Computed values

Calculations on an atomically thin sheet of NiGaS2BrCl with PBEsol yield a mean density of states in a window of roughly ±0.4 eV centred on E_F of 0.401 states/eV per atom, a maximum spin magnetic moment on a single atom of 0.043 Bohr magnetons and a mixing energy relative to isostructural NiGaS2Br2 and NiGaS2Cl2 sheets of -1.309 meV/atom.
Calculations on arsenic substituting for selenium in SnGe2SeTe2 [P3m1, #156] (1 of 4 replaced) with PW91 (remark: doubtful: it includes the strain energy of another functional's geometry) yield a substitution energy of 0.96 eV.